First-principles data

At the HSE06 on r2SCAN geometries level, an O atom (bonded to 4 Zn; 2.90 Å from the defect) at an O vacancy (charge +2; the missing O was bonded to 1 In and 3 Zn; nearest metals Zn at 2.4 Å, Zn at 2.4 Å, Zn at 2.4 Å, In at 2.6 Å and Zn at 3.1 Å) in amorphous 1:1:4 indium-gallium-zinc oxide (remark: such values missed their lab check; a learned potential made the glass; includes a lasting rearrangement of the glass) shows a quadrupole coupling C_Q of ¹⁷O of 4.06 MHz.

At the r2SCAN with semicore states level, an O atom (bonded to 3 Ga at 1.84 to 1.99 Å) in amorphous In-Ga-Zn oxide (In:Ga:Zn = 2:2:1) (defect-free, quenched sample 5) (remark: such values missed their lab check; a learned potential made the glass) shows a quadrupole coupling C_Q of ¹⁷O of 5.40 MHz.

According to r2SCAN, an O atom (bonded to 3 In and 1 Zn at 1.99 to 2.37 Å) in amorphous InGaZnO₄ cooled from the melt at 270 K/ps (non-defective cell, melt-quench realization 3) (remark: such values missed their lab check; a learned potential made the glass) has a quadrupole coupling C_Q of ¹⁷O of -2.46 MHz and a field-gradient asymmetry η of 0.46.

According to LAK on r2SCAN geometries, an O atom (bonded to 2 In and 2 Zn; 2.93 Å from the defect) at an O vacancy (charge +2; the missing O was bonded to 4 In; nearest metals In at 2.1 Å, In at 2.2 Å, In at 2.4 Å, In at 2.8 Å and In at 3.6 Å) in amorphous In-Zn-O with In:Zn = 5:1 (remark: such values missed their lab check; a learned potential made the glass) has a quadrupole coupling C_Q of ¹⁷O of -2.71 MHz.

At the LAK on r2SCAN geometries level, an O atom (bonded to 2 Ga and 1 Zn; 3.25 Å from the defect) at interstitial H (charge -1; as a hydroxyl; nearest metals Zn at 2.5 Å, Ga at 2.6 Å, Zn at 2.6 Å, Zn at 2.6 Å and Zn at 2.6 Å) in amorphous Ga-Zn-O with Ga:Zn = 1:1 (remark: such values missed their lab check; a learned potential made the glass; it may ionize in a larger cell; metals trap two of the electrons, and in HSE06 such forms are almost never as stable as charge +1; includes a lasting rearrangement of the glass) shows a quadrupole coupling C_Q of ¹⁷O of 4.14 MHz.

According to LAK on r2SCAN geometries, an O atom (bonded to 2 In and 1 Ga at 1.86 to 2.19 Å) in amorphous 4:2:3 indium-gallium-zinc oxide (non-defective cell, melt-quench realization 6) (remark: such values missed their lab check; a learned potential made the glass) has a quadrupole coupling C_Q of ¹⁷O of 3.83 MHz.

According to r2SCAN, an O atom (bonded to 3 In and 1 Ga; 3.65 Å from the defect) at an O vacancy holding two H (charge 0; as two H on metals; the missing O was bonded to 3 In and 1 Zn; nearest metals In at 2.0 Å, In at 2.2 Å, In at 2.3 Å, Zn at 3.1 Å and Ga at 3.6 Å) in amorphous In-Ga-Zn oxide (In:Ga:Zn = 2:1:1) (remark: such values missed their lab check; a learned potential made the glass) has a quadrupole coupling C_Q of ¹⁷O of -1.15 MHz and a field-gradient asymmetry η of 0.47.

At the r2SCAN level, an O atom (bonded to 1 Ga and 2 Zn; 3.60 Å from the defect) at an O vacancy holding one H (charge -1; as H on metal; the missing O was bonded to 2 Ga and 2 Zn; nearest metals Ga at 1.8 Å, Zn at 2.6 Å, Zn at 2.8 Å, Zn at 3.3 Å and Zn at 3.4 Å) in amorphous Ga-Zn-O with Ga:Zn = 1:2 (remark: such values missed their lab check; a learned potential made the glass; metals trap two of the electrons, and in HSE06 such forms are almost never as stable as charge +1; includes a lasting rearrangement of the glass) shows a quadrupole coupling C_Q of ¹⁷O of 5.55 MHz and a field-gradient asymmetry η of 0.45.

At the r2SCAN with semicore states level, an O atom (bonded to 3 Ga at 1.83 to 2.05 Å) in amorphous Ga2O3 (defect-free, quenched sample 3) (remark: such values missed their lab check; a learned potential made the glass; the sign means little, as η is near 1) shows a quadrupole coupling C_Q of ¹⁷O of -2.55 MHz.

At the LAK on r2SCAN geometries level, an O atom (bonded to 2 Ga and 1 Zn; 3.68 Å from the defect) at an O vacancy holding one H (charge +1; as H on metal; the missing O was bonded to 2 Ga and 1 Zn; nearest metals Ga at 1.8 Å, Zn at 2.0 Å, Ga at 2.5 Å, Zn at 3.1 Å and Ga at 3.3 Å) in amorphous Ga-Zn oxide (Ga:Zn = 2:1) (remark: such values missed their lab check; a learned potential made the glass) shows a quadrupole coupling C_Q of ¹⁷O of 4.66 MHz.

At the r2SCAN level, an O atom (bonded to 2 In, 1 Ga and 1 Zn; to 1 In, 1 Ga and 1 Zn without the defect; 3.54 Å from the defect) at an O vacancy (charge +2; the missing O was bonded to 2 In and 1 Zn; nearest metals Zn at 2.0 Å, In at 2.3 Å, In at 2.6 Å, Ga at 3.2 Å and Zn at 3.3 Å) in amorphous 3:1:2 indium-gallium-zinc oxide (remark: such values missed their lab check; a learned potential made the glass; the sign means little, as η is near 1) shows a quadrupole coupling C_Q of ¹⁷O of 2.19 MHz and a field-gradient asymmetry η of 0.91.

At the HSE06 on r2SCAN geometries level, an O atom (of a hydroxyl; neighbours In at 2.15 Å (which has 5 O), In at 2.19 Å (5 O); H at 0.982 Å; 0.98 Å from the defect) at interstitial H (charge -1; as a hydroxyl; nearest metals In at 2.7 Å, In at 2.7 Å, In at 2.7 Å, Ga at 2.8 Å and In at 3.2 Å) in amorphous In-Ga-O with In:Ga = 3:1 (remark: such values missed their lab check; a learned potential made the glass; metals trap two of the electrons, and in HSE06 such forms are almost never as stable as charge +1; includes a lasting rearrangement of the glass) shows a quadrupole coupling C_Q of ¹⁷O of -5.78 MHz and a field-gradient asymmetry η of 0.29.

According to r2SCAN with semicore states, an O atom (bonded to 1 In and 2 Ga at 1.85 to 2.05 Å) in amorphous In-Ga-O with In:Ga = 1:1 (non-defective cell, melt-quench realization 1) (remark: such values missed their lab check; a learned potential made the glass) has a quadrupole coupling C_Q of ¹⁷O of 5.75 MHz.

At the r2SCAN level, an O atom (bonded to 2 Ga and 1 Zn; 2.98 Å from the defect) at interstitial H (charge -1; as H on metal; nearest metals Zn at 1.6 Å, Ga at 2.6 Å, Ga at 2.7 Å, Ga at 3.1 Å and Ga at 3.1 Å) in amorphous 2:3:1 indium-gallium-zinc oxide (remark: such values missed their lab check; a learned potential made the glass; usually not the lowest form at this charge) shows a quadrupole coupling C_Q of ¹⁷O of -3.93 MHz and a field-gradient asymmetry η of 0.77.

At the HSE06 on r2SCAN geometries level, an O atom (bonded to 3 Ga; 1.78 Å from the defect) at interstitial H (charge +1; as a hydroxyl; nearest metals Ga at 2.3 Å, Ga at 2.6 Å, Ga at 2.6 Å, Ga at 2.7 Å and Ga at 2.9 Å) in amorphous In-Ga-O with In:Ga = 1:5 (remark: such values missed their lab check; a learned potential made the glass) shows a quadrupole coupling C_Q of ¹⁷O of 3.80 MHz.

At the LAK on r2SCAN geometries level, an O atom (bonded to 1 In and 2 Zn; 2.82 Å from the defect) at interstitial H (charge -1; as a hydroxyl; nearest metals Zn at 2.6 Å, In at 2.6 Å, In at 2.7 Å, Ga at 3.0 Å and Ga at 3.1 Å) in amorphous 1:3:2 indium-gallium-zinc oxide (remark: such values missed their lab check; a learned potential made the glass; metals trap two of the electrons, and in HSE06 such forms are almost never as stable as charge +1) shows a quadrupole coupling C_Q of ¹⁷O of 5.26 MHz.

According to HSE06 on r2SCAN geometries, an O atom (bonded to 1 In, 1 Ga and 1 Zn; 2.89 Å from the defect) at an O vacancy holding one H (charge +1; as H on metal; the missing O was bonded to 2 In, 1 Ga and 1 Zn; nearest metals In at 2.1 Å, In at 2.3 Å, Ga at 2.3 Å, Zn at 3.0 Å and Zn at 3.4 Å) in amorphous 2:1:3 indium-gallium-zinc oxide (remark: such values missed their lab check; a learned potential made the glass) has a quadrupole coupling C_Q of ¹⁷O of 4.69 MHz.

According to HSE06 on r2SCAN geometries, an O atom (bonded to 3 In; 2.82 Å from the defect) at an O vacancy holding one H (charge +1; as H on metal; the missing O was bonded to 3 In and 1 Ga; nearest metals In at 2.1 Å, Ga at 2.2 Å, In at 2.3 Å, In at 2.7 Å and Zn at 3.0 Å) in amorphous In-Ga-Zn oxide (In:Ga:Zn = 4:1:1) (remark: such values missed their lab check; a learned potential made the glass; the sign means little, as η is near 1) has a quadrupole coupling C_Q of ¹⁷O of 3.40 MHz.

At the r2SCAN level, an O atom (bonded to 2 In, 1 Ga and 1 Zn; 3.31 Å from the defect) at interstitial H (charge -1; as a hydroxyl; nearest metals Zn at 2.3 Å, Zn at 2.5 Å, In at 2.5 Å, In at 2.8 Å and Ga at 3.0 Å) in amorphous In-Ga-Zn oxide (In:Ga:Zn = 3:1:1) (remark: such values missed their lab check; a learned potential made the glass; metals trap two of the electrons, and in HSE06 such forms are almost never as stable as charge +1; includes a lasting rearrangement of the glass) shows a quadrupole coupling C_Q of ¹⁷O of 2.56 MHz and a field-gradient asymmetry η of 0.65.